Calculated properties

| Crystal | Symmetry | System | Method | Remark | Result |
|---|---|---|---|---|---|
| Ca2ThGeMo2O12 | I41/a | (001) surface | DFT (r2SCAN) | - | IP 7.42 eV |
| Ca3Ga2Si3O12 garnet | - | - | G₀W₀@r²SCAN (with r²SCAN's spin-orbit coupling added) | - | calculated G0W0+SOC direct band gap 7.63 eV; calculated Eg,dir − Eg (G0W0+SOC) 0.00 eV |
| BiTe2 | C2/m | - | hybrid DFT (HSE06) | - | calculated direct band gap 0.72 eV |
| WB6O12 | R-3 | temperature: 300 | hybrid DFT (HSE06) | - | HSE06 BTE lattice thermal conductivity κL in the best-conducting direction at 300 K 2.06 W/mK; orientation-averaged phonon thermal conductivity at 300 K excluding phonon-isotope scattering (BTE with the HSE06 hybrid functional) 1.85 W/mK; four-phonon scattering fraction for heat-carrying phonons at 300 K (BTE, HSE06) 33.3 %; phonon mean free path at 50% cumulative lattice thermal conductivity at 300 K (BTE, HSE06) 8.7 nm; a-axis lattice thermal conductivity at 300 K (BTE, HSE06) 1.71 W/mK; lattice thermal conductivity along the b axis at 300 K from the Boltzmann transport equation with HSE06 1.71 W/mK |
| Mg3Hg | Pm-3m | - | DFT (r2SCAN) | - | calculated density 5.50 g/cm³; formation energy ΔEcp relative to the most competing phases 33 meV/atom; cohesive energy 1.55 eV/atom; total density of states (TDOS) at EF 0.35 per eV per atom |
| YReC2 | P6_3/mmc | - | r²SCAN, from the Fermi surface | - | mean plasma frequency 2.63 eV |
| ZnInAlGeN4(102) surface | I-4 | - | DFT (r2SCAN) | - | surface formation energy 2.00 J m⁻² |
| CuAl4As3TeSe | Imm2 | - | DFT (r2SCAN) | - | B0 71 GPa |
| Tl2MgNiGaAl9F36 | P-1 | - | DFT (r2SCAN) | the magnetic order is undecided | net magnetization 0.04 μ_B/atom |
| Cu6SnO3 | R-3 | - | DFT (r2SCAN) | - | B0 132 GPa |
| Tm2ZrO5 | Cmcm | - | r²SCAN0 | - | εs 10.7 |
| La3CuN3 | P4/mmm | (210) surface | DFT (r2SCAN) | - | surface formation energy 1.00 J m⁻² |
| ZnSi7P2 | R3m | - | hybrid DFT (HSE06) | - | calculated density 2.71 g/cm³; formation energy ΔEcp relative to the most competing phases 91 meV/atom |
| ScAl3O6(2-1-13) surface | R3 | - | DFT (r2SCAN) | - | surface formation energy 1.87 J m⁻² |
| Cu4InSn | F-43m | - | DFT (r2SCAN) | - | net magnetization 0.00 μ_B/atom |
| Hf3C2Te | P6_3/mmc | - | r²SCAN+rVV10 | - | calculated VBM–CBM gap 0.00 eV |
| CuZnAuSiTe4 | I-4 | - | DFT (r2SCAN) | - | shear elastic modulus 23 GPa; Young's modulus E 61 GPa |
| Lu4Cu3ZnSn4 | P6_3/mmc | - | DFT (r2SCAN) | - | B0 84 GPa |
| Sr8In3 | P-1 | - | DFT (r2SCAN) | - | calculated VBM–CBM gap 0.00 eV |
| Na2Ca2N | P-3m1 | - | DFT (PBEsol) | - | ρel-ph (T = 300 K, lowest-resistivity direction) 5.17 μΩ-cm; maximum-to-minimum directional resistivity ratio 189.88; ρph(77 K) from Ziman's resistivity formula 1.28 μΩ-cm; relative temperature coefficient of the electron-phonon resistivity, d(ln ρ)/dT, at 300 K 0.367 % per K; Drude transport lifetime τtr at T = 300 K 41.0 fs; ħω_p (PBEsol) 3.93 eV |
| Sc4Rh3Ir | P4/mmm | - | DFT (r2SCAN) | - | net magnetization 0.00 μ_B/atom |
| tungstic oxide (WO3) | P6 | (10-10) face | r²SCAN+U | - | IP 8.05 eV |
| RbSr10SnSb9 | Iba2 | - | r²SCAN+rVV10 | - | calculated density 4.99 g/cm³; formation energy ΔEcp relative to the most competing phases 1 meV/atom; cohesive energy 3.46 eV/atom |
| Cr6AlSi2B6 | Cmmm | - | DFT (PBEsol) | - | heat of formation -0.50 eV/atom |